Calculated properties

| compound | space group | method | result |
|---|---|---|---|
| Mg₂ZrSn | P4/mmm, No. 123 | r2SCAN | volumetric mass density 5.07 g cm⁻³; energy above the convex hull of competing phases 13 meV/atom; atomization energy per atom 3.40 eV atom⁻¹; electronic DOS g(E_F) 0.38 per eV per atom |
| ZrNb2C3 | Immm | r2SCAN | r2SCAN electron-phonon resistivity at 300 K in the lowest-resistivity direction 22.19 micro-ohm cm |
| Ca₃MgTe₄ | Cmmm, No. 65 | r2SCAN | G 27 GPa; Young's modulus of elasticity 66 GPa |
| MgSc2O4 | Fd-3m | HSE06, on the structure from r2SCAN, of the electrons alone, at long wavelengths | HSE06 refractive index 1.867; birefringence Δn calculated with HSE06 0.000 |